Calculated properties

rMS-RPBEl predicts that the neutral V_Ti defect (next to 12 Fe and 4 Ti) in Ti3Fe8Al (#156) (36-atom simulation cell) (remark: doubtful) has a N(E) within ~0.4 eV of EF of 0.800 states/eV per atom, a spin polarization near EF of -8.38 %, a net spin magnetization integrated over the cell of 38.76 μB and a largest local magnetic moment (spin contribution) of 2.162 μB.
DFT (PBEsol) predicts that the Ir_Ti defect in AlB2-type titanium diboride (substituted fraction x = 1/8) has a N(E) within ~0.4 eV of EF of 0.237 states/eV per atom.
BEEF-vdW gives the Zn_Mn defect in MnAu3Cu4 (#51) (substituted fraction x = 1/4) a N(E) within ~0.4 eV of EF of 0.362 states/eV per atom, a spin polarization near EF of -18.68 %, a net spin magnetization integrated over the cell of 12.16 μB and a largest local magnetic moment (spin contribution) of 3.863 μB.
HLE17 predicts that A15 V3Ir has a N(E) within ~0.4 eV of EF of 1.040 states/eV per atom.
HSE06 hybrid DFT predicts that the neutral V_S defect in Zr2AgS4 (#141) (28-atom simulation cell) has a N(E) within ~0.4 eV of EF of 0.351 states/eV per atom.
DFT (PBEsol) gives the neutral Zn_Ag defect in AgZn4 (#12) (30-atom simulation cell) a N(E) within ~0.4 eV of EF of 0.303 states/eV per atom.
DFT (PBEsol) predicts that the Al_Ge defect in YGe (#62) (substituted fraction x = 1/16) has a N(E) within ~0.4 eV of EF of 0.514 states/eV per atom.
DFT (PBEsol) gives the neutral Ba_Mg defect in BaMg2InGa (#107) (25-atom simulation cell) a N(E) within ~0.4 eV of EF of 0.531 states/eV per atom.
DFT-LDA gives Sc4As3Se (#221) a N(E) within ~0.4 eV of EF of 0.256 states/eV per atom.
DFT (PBEsol) gives TiNbCoSi2 (C2/m) a N(E) within ~0.4 eV of EF of 0.626 states/eV per atom.
r2SCAN meta-GGA gives the Ge_In defect in Sc3In2Al (#123) (substituted fraction x = 1/8) a N(E) within ~0.4 eV of EF of 0.769 states/eV per atom.
DFT (PBEsol) predicts that a neutral Nb vacancy (site 1 of 2) in Ta4Nb2TiC7 (Cm) (42-atom cell) has a N(E) within ~0.4 eV of EF of 0.292 states/eV per atom.
r2SCAN meta-GGA gives Bi incorporated on the Ir sublattice (site 2 of 2) in FeIr3 (P4/mmm, tetragonal) (1 in 24) a N(E) within ~0.4 eV of EF of 0.881 states/eV per atom, a spin polarization near EF of -2.69 % and a largest local magnetic moment (spin contribution) of 3.307 μB.
DFT (PBEsol) predicts that RbEuSe2 (#166) has a N(E) within ~0.4 eV of EF of 1.388 states/eV per atom, a spin polarization near EF of 92.42 % and a largest local magnetic moment (spin contribution) of 6.266 μB.
r²SCAN+D3(BJ) predicts that ZrReSe4 (#2) has a N(E) within ~0.4 eV of EF of 0.446 states/eV per atom.
BEEF-vdW predicts that the Au_Pd defect (13-fold site) in ordered Ba0.2Ca0.8Pd (#123) (substituted fraction x = 1/20) has a N(E) within ~0.4 eV of EF of 0.338 states/eV per atom.
rMS-RPBEl gives FeSi (Pm-3m) (remark: doubtful: the average over energy may be far from the value at the Fermi level itself, and can even change the other way) a N(E) within ~0.4 eV of EF of 0.350 states/eV per atom.
DFT-LDA gives the Ag_Ni defect (site 1 of 2) in Co3Pd5Ni2 (#156) (25% Ag substitution) a N(E) within ~0.4 eV of EF of 1.245 states/eV per atom, a spin polarization near EF of -55.58 %, a net spin magnetization integrated over the cell of 15.78 μB and a largest local magnetic moment (spin contribution) of 1.939 μB.
r2SCAN meta-GGA gives Rh3Ge2 (#164) (remark: doubtful) a N(E) within ~0.4 eV of EF of 0.301 states/eV per atom.
DFT (PBEsol) gives a neutral Te vacancy (next to 3 Ag and 3 Sb) in AgSbTe2 (P-3m1) (36-atom cell) a N(E) within ~0.4 eV of EF of 0.420 states/eV per atom.
AM05 predicts that the neutral V_In defect in Cu2InO4 (#88) (28-atom simulation cell) has a N(E) within ~0.4 eV of EF of 0.289 states/eV per atom, a net spin magnetization integrated over the cell of 0.002 μB and a largest local magnetic moment (spin contribution) of 0.000 μB.
r2SCAN meta-GGA predicts that the Ta_Hf defect in MgHfZrPd (#99) (substituted fraction x = 1/8) has a N(E) within ~0.4 eV of EF of 0.552 states/eV per atom.
r2SCAN meta-GGA gives Cd substituting for Al in Ti2Al (I4/mmm) (1 in 9) a N(E) within ~0.4 eV of EF of 0.769 states/eV per atom.
HSE06 hybrid DFT predicts that Y4CuIn (#11) has a N(E) within ~0.4 eV of EF of 0.628 states/eV per atom.